Computed values

Compound  Space group  System  Method  Remark  Result
orthorhombic YNiIn2  Cmcm  (135)-oriented surface  RPBE  on (135), next to Ni and Y  energy of CH4's fragments side by side in RPBE 0.36 eV
trigonal KY2AgO4  P-3m1  -  r²SCAN, without spin-orbit coupling, over all directions  -  mean electron effective mass 1.27 m_e
tetragonal V5O8(PO4)3  P4/n  -  r²SCAN  -  density 3.40 g/cm³; energy above competing phases 4 meV/atom; cohesive energy 5.67 eV/atom
Ti2ON  P63/mmc  -  r²SCAN  -  theoretical band gap 0.00 eV